* Ti3CuGa3 intermetallic (No. 12): LDA density of states within about 0.4 eV of the Fermi level 0.757 states/eV per atom